Within ωB97M-V//ωB97X-D3(BJ), the gas-phase dissociation GeCl2(thf)⁺ → GeCl(thf) + Cl⁺ (thf: tetrahydrofuran) (remark: not checked against measurements) is found to have an energy change on dissociation at 0 K of 8.70 eV.
An O atom (bonded to 2 In and 2 Zn; 3.85 Å from the defect) at interstitial H (charge -1; as a hydroxyl; nearest metals Zn at 2.5 Å, Zn at 2.5 Å, Zn at 2.6 Å, In at 2.7 Å and In at 2.7 Å) in a-In–Ga–Zn–O with cation ratio In:Ga:Zn = 2:1:3 was studied in LAK on r2SCAN geometries (remark: such values missed their lab check; a learned potential made the glass; metals trap two of the electrons, and in HSE06 such forms are almost never as stable as charge +1; includes a lasting rearrangement of the glass), where its ¹⁷O quadrupolar coupling constant C_Q equals -2.31 MHz.
Within PBEsol + Landauer transport, the (21-34) twin boundary in hcp Ru (remark: the same calculation in r2SCAN missed its lab check) is found to have an area-specific resistance of 0.635 fΩ m², a R̄ of 52.0 % and a Landauer conductance per unit area of 0.8200 ×10¹⁵ S/m².
Within DFT (r2SCAN), the noncentrosymmetric orthorhombic Pca2₁ polymorph of HfO2 ((011) film at +1% biaxial strain, uniform polarization reversal through the tetragonal structure) (remark: the same calculation in r2SCAN+rVV10 missed its lab check; the tetragonal structure is no minimum here, so the path may pass by others; real films switch at far lower fields) is found to have an intrinsic coercive field for forward switching, from the steepest slope of the energy path of 17.9 MV/cm and a backward-switching intrinsic Ec, from the steepest gradient of the energy–polarization path of 17.8 MV/cm.
The ligand transfer F* + SiHCl(CH3)2 → Cl* + SiHF(CH3)2, which hands Cl to a top Zn atom (originally bonded to 5 F) on (110) ZnF2 (1.65 nm² cell) was studied in RPBE//r2SCAN+rVV10 (remark: not checked against measurements), where its energy of adsorption before the reaction step (negative if bound) equals -0.03 eV, its energy of the separated products relative to the separated reactants equals -0.28 eV, its ΔE_rxn (separated reactants → adsorbed products, before desorption) equals 0.19 eV, its product desorption energy equals -0.47 eV and its overall reaction energy for the lowest-energy surface structure found, separated reactants to separated products equals -0.42 eV.
The reaction O-H* + BMe3 → O-BMe2* + CH4 (first ligand exchange) on α-cristobalite SiO2(101) with 4.9 single silanols per nm² (1.63 nm² cell) was studied in HSE06-D3(BJ)//r2SCAN+rVV10 (remark: not checked against measurements), where its energy change on reactant adsorption (adsorbed minus separated) equals -0.40 eV, its E_rxn (non-interacting reactants to non-interacting products) equals -1.54 eV, its energy of the adsorbed products relative to the separated reactants, prior to desorption equals -1.68 eV and its desorption energy of the gas-phase product equals 0.14 eV.
Within LAK on r2SCAN geometries, an O atom (bonded to 2 Ga and 1 Zn; 3.95 Å from the defect) at interstitial H (charge +1; as a hydroxyl; nearest metals Zn at 2.5 Å, In at 2.6 Å, Zn at 2.6 Å, Ga at 2.7 Å and Zn at 2.9 Å) in a-InGaZnO4 (low density, 5.53 g/cc) (remark: such values missed their lab check; a learned potential made the glass; the structure isn't a minimum in HSE06; includes a lasting rearrangement of the glass) is found to have a ¹⁷O quadrupolar coupling constant C_Q of 5.19 MHz.
The reaction [C2H5O]* + Hf(NEtMe)4 → NEtMe* + [C2H5O]Hf(NEtMe)3 (Hf(NEtMe)4 = tetrakis(ethylmethylamido)hafnium) at a full inhibitor layer of ethanol (bound by EtOH → C2H5O* + ½ H2; 4.7 per nm²), less one molecule per cell, on clean Cu(111) (1.48 nm² cell) was studied in rev-vdW-DF2//r2SCAN+rVV10 (remark: not checked against measurements), where its ETS − E(separated reactants) equals 0.47 eV, its activation barrier relative to the adsorbed state equals 1.28 eV, its ΔEr for forming the adsorbed products from the non-interacting reactants equals -0.74 eV and its reaction energy to the fully separated products, referenced to the separated reactants equals -0.12 eV.
Within HSE06 on r2SCAN+rVV10 geometries, wz-GaN:Mg,Si with 4.17% Mg and 4.17% Si as percentages of all cation sites (stress-free, one quasi-random Ga44Mg2Si2N48 cell, lowest unconstrained path found for polarization reversal in 48 formula units) (remark: not checked against measurements) is found to have an energy barrier to polarisation reversal, ΔEb of 109.9 meV per formula unit.
Within ωB97M-V//ωB97X-D3(BJ), gaseous Ta(NMe2)5 (name: pentakis(dimethylamido)tantalum (PDMAT)) (remark: the ion is at best metastable) is found to have a Ta(5d) character of the attached electron's orbital at the anion's equilibrium geometry of 78 %, a N(2p) character of the attached electron's orbital at the anion's equilibrium geometry of 12 % and an RMS radius of the excess-electron orbital in the relaxed anion of 1.8 Å.
a C dangling bond (backed by three Si, a C adatom on the hollow site) near the interface of SiO2 on the polar faces of 4H-SiC (model 3) (0.4 Å into the amorphous SiO2 from interface 1, the Si face, (0001), of 4H-SiC against SiO2) was studied in hybrid DFT (HSE06) (remark: one site in one model; shallow levels aren't counted), where its equilibrium charge state for EF = E_VBM of 4H-SiC equals 1 e and its stable defect charge in the n-type limit (EF = E_CBM) of 4H-SiC equals -1 e.
Ge:P (Fd-3m, [P] = 6.8×10²⁰ cm⁻³, 1.56% of Ge sites) (periodic array of neutral dopants, at the undoped r2SCAN lattice, no spin-orbit coupling, conduction band edge taken at L) was studied in HSE06 on r2SCAN geometries (remark: not checked against measurements), where its energy shift of the top of the valence band on doping, with the cores of the host atoms lined up equals -0.070 eV, its Bloch character retained by the valence band edge equals 99 %, its P contribution to the valence band maximum equals 1.2 %, its EC(doped) − EC(undoped) with the host cores aligned equals -0.115 eV, its spectral weight PKm(k) of the conduction band edge state equals 96 % and its P share of the CB edge equals 2.2 %.
2H-phase MoS2 (P63/mmc) with 6.25% substitution of N for S (dopant density 2.3×10²¹ cm⁻³) (bulk layered crystal, periodic array of neutral dopants, at the undoped r2SCAN+rVV10 lattice, no spin-orbit coupling) was studied in HSE06 on r2SCAN+rVV10 geometries (remark: not checked against measurements; its carriers are neither clearly free nor bound), where its conduction band edge shift ΔEc on doping (lowest split level) equals 0.069 eV, its spectral weight of the lowest level of the split conduction band edge equals 42 %, its energy shift on doping of the second-lowest component of the split conduction band minimum equals 0.193 eV, its spectral weight (split conduction band edge, 2nd-lowest level) equals 22 %, its energy shift upon doping of the third-lowest level of the split conduction band minimum equals 0.320 eV and its spectral weight of the third-lowest level into which the conduction band edge splits equals 20 %.
Within rev-vdW-DF2, CHNH* dissociation into CNH* and H* on the Si-terminated C49-TiSi2(021) surface (a < c < b) (remark: this method missed its lab check) is found to have an energy barrier for the surface reaction from the adsorbed initial state of 0.64 eV.
an isolated pair of neutral Ru and Hg atoms (lowest electronic state found, head-on collision, by centre-of-mass energy) was studied in scalar-relativistic PBE0 (remark: not checked against measurements), where its minimum approach distance at an energy of 1000 eV equals 0.743 Å and its minimum approach distance at an energy of 3000 eV equals 0.545 Å.
a substitutional Br atom in the top layer of Nb(110) (Br relaxes off the site) was studied in RPBE on rescaled rev-vdW-DF2 geometries (remark: the same calculation in rev-vdW-DF2 missed its lab check on pure metals; metastable, as the impurity lies lower away from the site), where its substitution energy of Br for Nb (Br referenced to gas-phase HBr minus ½ H2, Nb to solid Nb) equals -1.13 eV and its segregation energy relative to the equivalent site 4.6 Å below the surface (negative if this site is favored) equals -3.34 eV.
Within r2SCAN on HSE06 geometries, a Sc_i center in Si (charge +1, spin 1, about C3v symmetry, nucleus: Si with 4 Si at 2.34 to 2.45 Å and 1 Sc at 2.82 Å, 2.82 Å from the atom with the most spin, mean of 3 alike) (remark: the ground state is unsure; the isotropic part lacks core polarization) is found to have an isotropic hyperfine interaction with the ²⁹Si nucleus of -4.49 MHz and a ²⁹Si dipolar hyperfine coupling T (A∥ = a_iso + 2T) of -4.85 MHz.
the F-43m SiGe host with carbon incorporated at 3.12% of the germanium lattice positions (7.3×10²⁰ cm⁻³) (ordered alloy, periodic array of neutral dopants, at the undoped r2SCAN lattice, no spin-orbit coupling) was studied in DFT (r2SCAN) (remark: the same calculation in HSE06 missed its lab check; other states lie between the host-like edges), where its calculated doping-induced change in the separation of the host-like conduction and valence band edges equals -0.027 eV.
Within r2SCAN-D4/SMD//B3LYP-D4, hydrolytic cleavage of the silicon–carbon bond of the low-k organosilicate model compound Si(CH3)2(OH)-CH3 by H3O⁺ in aqueous acid (3 further explicit waters, etchant at 1 mol/L, dissociative path) (remark: this method missed its lab check; in ωB97M-V/SMD it lies below a neighboring minimum, so is no barrier from that side; probably too high, as the hydronium must stay beside the bond) is found to have a ΔG of TS2 vs. separated reactants (H transfer, 25 °C) of 102.9 kJ mol⁻¹.
The reaction Si-C + H2O → Si-OH + H-C of one molecule with one Si-C bond in hydrogen-free a-SiOC containing 9 at.% carbon (Si42C10O64 cell) (at one 1.98 Å bond picked for a low product, with the attacked Si bonded to 3 O and 1 C, and the leaving C to 4 Si at angles of 108°, 108° and 120° to the bond) was studied in r2SCAN on r2SCAN+rVV10 geometries (remark: barely checked against measurements; the glass is a bond-switching model; other bonds change too; probably about 0.2 eV too low, to judge by coupled cluster on molecules; the highest of 3 saddles; includes the molecule's move from another atom, where it may react more easily; a higher saddle may lie on the way), where its barrier to reaction from the molecule's energetically most favourable state beside the bond equals 1.32 eV.
Within RPBE//rev-vdW-DF2, the reaction SiBr2Cl2* → SiBr2Cl* + Cl* on Si-terminated hexagonal MoSi2(10-11) (remark: the reactant is unbound in this method, so this means little) is found to have an energy barrier for the surface reaction from the adsorbed initial state of 1.04 eV.
Within B2GP-PLYP-D3(BJ)//ωB97X-D3(BJ), the dissociation of SnCl2(C2H4) into SnCl(C2H4) and Cl in the gas phase (remark: not checked against measurements) is found to have a bond cleavage energy at 0 K of 3.75 eV.
gaseous GaCl(NEtMe) (name: chloro(ethylmethylamido)gallium) was studied in ωB97M-V//ωB97X-D3(BJ), where its Ga(4s) character of the attached electron's orbital at the anion's equilibrium geometry equals 43 %, its Ga(4p) character of the attached electron's orbital at the anion's equilibrium geometry equals 24 %, its Cl(3p) character of the attached electron's orbital at the anion's equilibrium geometry equals 14 %, its N(2p) character of the attached electron's orbital at the anion's equilibrium geometry equals 8 % and its RMS radius of the excess-electron orbital in the relaxed anion equals 2.0 Å.
Within DLPNO-CCSD(T)/CBS//B3LYP-D4 plus ωB97M-V/SMD solvation with no outer waters, the reaction of [Al(H2O)6]³⁺ with H3SiO4⁻ in water to give [Al(H3SiO4)(H2O)5]²⁺ and H2O (ligand, in any protonation state: silicate) (remark: the same calculation in ωB97M-V/SMD missed its lab check; the method's mean absolute error on like measurements is 9.5 log units) is found to have a log K for binding at 25 °C of 19.6.
Within RPBE//rev-vdW-DF2, the reaction RhCp(CO)2(g) + 1/2 H2(g) → Rh(s) + CpH(g) + 2 CO(g) (remark: this method missed its lab check, putting depositions too far uphill) is found to have a ΔEel for the reaction of 1.35 eV, a free energy change of the reaction at 200 °C, 1 bar of each gas of 0.25 eV, a free energy change of the reaction at 300 °C, 1 bar of each gas of 0.03 eV and a free energy change of the reaction at 400 °C, 1 bar of each gas of -0.18 eV.
Ca4Ni4Ge3 (Cmcm) (r2SCAN structure, axes a < b < c) was studied in r2SCAN + Boltzmann transport with a constant mean free path (remark: this method missed its lab check; so anisotropic that a polycrystal's value can lie far from the mean), where its weak-field ordinary Hall coefficient at 295 K with the magnetic field along the a axis equals -26.6 ×10⁻¹⁰ m³/C, its initial slope dρ_H/dB of the ordinary Hall resistivity for B ∥ b at 295 K (negative if electron-like) equals 0.581 ×10⁻¹⁰ m³/C, its 295 K low-field ordinary Hall coefficient (B along c, electrons negative, holes positive) equals 7.36 ×10⁻¹⁰ m³/C and its orientationally averaged weak-field ordinary Hall coefficient at 295 K equals -6.23 ×10⁻¹⁰ m³/C.
Within PBE0-D3(BJ)//ωB97X-D3(BJ), gaseous Mo(PMe3)2⁻ (sextet, anion of: bis(trimethylphosphine)molybdenum) (remark: the doublet is spin-contaminated, so the true gap may differ much; a ground state's spin is unsure; more diffuse functions might bind the anion more; the ion is at best metastable) is found to have a relative electronic energy of the doublet (sextet = 0) of 0.43 eV.
the product complex of the gas-phase reaction Hf(CH3)2Cp2 + SiCl(OSiH3)3 → Hf(CH3)Cp2Cl + Si(CH3)(OSiH3)3 (singlet; second reactant: a molecular model of a chloride; surface modeled: silica) was studied in r2SCAN-D4//ωB97X-D3(BJ) (remark: not checked against measurements), where its H − H(separated reactants) at 298 K equals -136.0 kJ mol⁻¹.
[RuF(OH)(H2O)4]+ in aqueous media (octahedral, doublet) was studied in ωB97M-V/SMD//B3LYP-D4 with 12 explicit outer waters, where its total IAO charge on the outer water molecules equals 0.42 e.
Within DFT-LDA, tetragonal (P42/nmc) ZrO2 with Ce on 6.25% of the cation sites (clamped to the polar phase's (001) plane at +2% biaxial strain, in its own lowest orientation, one quasi-random Zr30Ce2O64 cell) (remark: not checked against measurements; the tetragonal cell is distorted, and is tetragonal only on average) is found to have an average ion-clamped dielectric constant ε∞ of 5.37.
Within ωB97X-D3(BJ), gaseous MoCp (name: (cyclopentadienyl)molybdenum) is found to have a zero-point energy of 2.249 eV.
H2O adsorbed on a full inhibitor layer of bis(dimethylamino)dimethylsilane (bound by SiMe2(NMe2)2 + H* → SiC4H12N* + C2H7N; 1.8 per nm²) on amorphous Al2O3 with 7.2 OH per nm² (1.11 nm² cell, gas at 10 Pa) was studied in transition-state theory on rev-vdW-DF2//r2SCAN+rVV10 (remark: r2SCAN+rVV10 missed its lab check on layers' densities and losses; one patch of a glass that a learned potential made; the slab has a lower form), where its log10(equilibrium coverage) of the molecularly adsorbed species at 250 °C, as a fraction of sites and with reactions neglected equals -6.5.